First-principles data

When the neutral Znᵢ defect in La-Pt-Zn-Ga compound La₂PtZn₃Ga₄ (No. 115) (30-atom cell, μ_i = μ_i(pure element)) is calculated with PET-MAD-S 1.6 (machine-learned potential), the E_f is 1.48 eV. We ran r2SCAN on the neutral Hᵢ defect in cadmium mercury telluride Cd₂HgTe₃ (No. 156) (36-atom cell, μ_i = μ_i(pure element)) (remark: doubtful) and found that its E_f is 1.46 eV. When the neutral Znᵢ defect in Zn₇CdS₆Te₂ (No. 156) (48-atom cell, μ_i = μ_i(pure element)) is calculated with PBEsol, the E_f is 2.20 eV. When the neutral Geᵢ defect in ordered Ge₂.₅Si₁.₅C₃ (No. 1) (28-atom cell, μ_i = μ_i(pure element)) is calculated with MACE-MPA-0 (machine-learned potential), the E_f is 3.08 eV. When a neutral Sc vacancy (6-fold site) in Sc2CoSi2 (C2/m) (30-atom cell, from the pure elements) is calculated with LDA (remark: doubtful: it includes the strain energy of another functional's geometry), the E_f is 3.53 eV. We ran HSE06 on a neutral Ni vacancy (site 4 of 4) in MgZr3Ni8 (Cm) (36-atom cell, from the pure elements) (remark: doubtful: it includes the strain energy of another functional's geometry) and found that its E_f is 2.15 eV. When the neutral Teᵢ defect in ordered Hg₀.₂₅Zn₀.₇₅Te (No. 25) (32-atom cell, μ_i = μ_i(pure element)) is calculated with LDA, the E_f is 2.42 eV. We ran PBEsol on the neutral Va(Hg) defect (next to 1 S, 1 Se and 2 Te) in Hg₄SSe₂Te (No. 1) (32-atom cell, μ_i = μ_i(pure element)) and found that its E_f is 1.59 eV. When a neutral Li interstitial in InGa4P2As3 (I-4m2) (50-atom cell, from the pure elements) is calculated with r2SCAN+D4+SOC (remark: doubtful: it includes the strain energy of another functional's geometry), the E_f is 0.21 eV. We ran r2SCAN on a neutral Cu vacancy (site 1 of 2) in CaMg6Cu6 (C2/m) (26-atom cell, from the pure elements) and found that its E_f is 1.05 eV. When the neutral Va(Cd) defect (site 4 of 6) in Cd₃STe₂ (No. 156) (48-atom cell, μ_i = μ_i(pure element)) is calculated with r2SCAN (remark: doubtful), the E_f is 2.45 eV. We ran HSE06 on the neutral Ga(Sc) defect (site 1 of 2) in scandium indium gallium nitride Sc₂In₃GaN₆ (No. 156) (36-atom cell, μ_i = μ_i(pure element)) and found that its E_f is 4.32 eV.